{"formula": "dissociation of adsorbed Ru(dmpd)2 into adsorbed Ru(CH3C(CH)CHC(CH2)CH3)(dmpd) and adsorbed H on Ru(0001) carrying 7.5 preadsorbed NH per nm²", "case": "1.59 nm² cell, dmpd: 2,4-dimethylpentadienyl", "xc": "optB88-vdW//rev-vdW-DF2", "remark": "the same calculation in rev-vdW-DF2 missed its lab check on clean surfaces' barriers; the layer has a lower arrangement that the search missed", "E_TS − E(gas-phase reactant) [eV]": 0.32}
{"formula": "decomposition of surface-bound RhCl(CO)2 to surface-bound Rh(CO)2 and Cl on Si-terminated MnP-type RhSi(011) (b < a < c) bearing an I precoverage of 7.6 per nm²", "case": "slab area 1.58 × 10⁻¹⁴ cm² per cell", "xc": "optB88-vdW//rev-vdW-DF2", "remark": "the same calculation in rev-vdW-DF2 missed its lab check on clean surfaces' barriers; any barrier to entering the layer is left out; the saddle is mainly another motion than the bond's breaking", "E_TS − E(gas-phase reactant) [eV]": -0.27}